Computed values

crystal, space group, theory, result
LaRuBN, "P4/nmm, #129", r2SCAN+rVV10, volume 13.9 Å³/atom
BaPdH2, "R-3m, #166", BEEF-vdW, hole mass (harmonic mean over directions) 0.473 m_e; shear modulus (Hill average) 7.51 GPa; Young's modulus (Hill average) 20.63 GPa; elastic constant C11 51.63 GPa; elastic constant C12 21.46 GPa
In5P2As2Sb, "I-4m2, #119", r²SCAN, bulk modulus 58 GPa
NaO, "Cmce, #64", PBEsol, lowest optical phonon at the zone centre (negative if imaginary) 124.9 cm⁻¹; mean electronic relative permittivity 2.469; long-wavelength refractive index (mean over directions) 1.571